DFT results

According to HSE06 on r2SCAN geometries, the recoil ejection of SiF from the surface of slab of Si(100)-(2×1) with each dimer atom capped by one H and 0.8 caps per nm² subsequently exchanged for F (whole SiF group kicked along the outward surface normal, 3 Si–Si bonds to the surface, group's Si atom 1.51 Å below the topmost atom, 1.18 nm² cell, 0 K) (remark: the same calculation in r2SCAN missed its lab check on differences between elements' cohesive energies) has an unrelaxed removal energy of neutral SiF (all atoms fixed) of 6.47 eV.